Al5As6Ga [Pm] was studied in HSE06@PBE, where its calculated direct band gap equals 2.078 eV.